Calculated properties

* rutile germanium oxide in P4<sub>2</sub>/mnm, N<sub>O</sub>-V<sub>O</sub> pair, charge 0, spin 1/2, about C2v symmetry, nucleus: Ge with 1 N at 1.80 Å and 4 O at 1.82 to 1.93 Å, 3.65 Å from the atom with the most spin, mean of 2 alike: DD-PBE0 on HSE06 geometries (remark: this charge is never the stable one) nuclear quadrupole coupling constant C<sub>Q</sub> of ⁷³Ge 65.0 MHz, ∫(ρ↑ − ρ↓) dV over the atom's Voronoi cell 0.143 electrons